With DFT (PBEsol), we obtain for gold manganese sulfide (AuMnS2) in P2/c, #13 an avg. NN distance at the Mn site (6 neighbors) of 2.285 Å.

With r2SCAN meta-GGA, we obtain for Mn2O7P2 in P21/c, #14 an avg. NN distance at the Mn site (6 neighbors) of 2.194 Å.